First-principles data

r2SCAN molecular dynamics predicts that the recoil ejection of Al from the surface of bare (100) face of Al (kick 25° from the outward normal at a random open azimuth to the Al atom, which has 8 Al-Al bonds to the surface and is outermost, 1.27 nm² cell at 0 K, one trajectory after a recoil of 5.666 eV) has a normal component of the Al kinetic energy after 77.48 fs of 1.33 eV, a normal component of the Al kinetic energy after 95.29 fs of 0.84 eV, a normal component of the Al kinetic energy after 117.26 fs of 0.53 eV and a normal component of the Al kinetic energy after 145.65 fs of 0.37 eV.

DD-r2SCAN gives an iridium interstitial (Irᵢ) in diamond cubic silicon (spin state with total moment 1 μB for defect charge 0 and 0 μB for defect charge -1) (remark: such barriers missed their lab check, and real ones can be far lower) a ΔE_b for electron capture, q = 0 (classical, from potential energy curves along the configuration coordinate) of 0.44 eV, a Marcus activation energy for electron capture by the defect in charge state 0 of 0.17 eV and a Marcus hole-capture barrier, q = -1 of 0.24 eV.